Computed values

Calculations on dipotassium sulfate (space group P6_3mc) with a fit to the RPA's screening (on r²SCAN's bands) yield an inverse screening length μ of 1.40 Å⁻¹.
With r²SCAN+rVV10, we obtain for BiSnAsTe (space group R-3m) a volume of 29 Å³/atom.
Calculations on Ga2BaB2O7 (space group Cmcm) with HSE06 yield a net magnetization of 0.0 μB per atom.
Calculations on ordered Ba0.5Sr0.5O2 (space group P4/mmm) with HSE06 yield a calculated electronic band gap of 4.1 eV.
Calculations on Lu6Co2Ga (space group Immm) with r2SCAN yield a ΔE_f of -0.3 eV/atom.
With r²SCAN+U, we obtain for V7Cs3O16 (space group P-1) (remark: the magnetic order is undecided) a net magnetization of 0.2 μB per atom.
With r2SCAN, we obtain for SrAlSn (space group P-6m2) a volume of 29 Å³/atom.
With r²SCAN+D4, we obtain for TaI3Br2 (space group Pmmn) a density ρ of 4.58 g/cm^3 and a decomposition energy ΔE_d (compound minus competing phases) of 45 meV per atom.
Calculations on MgCuAs (space group P4/nmm) with HSE06 yield a calculated direct band gap of 0.36 eV and a density ρ of 5.43 g/cm^3.
With r²SCAN linear response, Monte Carlo, we obtain for CoKO2 (space group I-42d) (transition: Néel) a T_N (linear response) of 798 K.
With r²SCAN+U, we obtain for CaFe3O5 (space group Cmcm) a compression modulus of 170 GPa.
Calculations on VTaF7 (space group Cmcm) with r²SCAN+U yield a net magnetization of 0.0 μB per atom.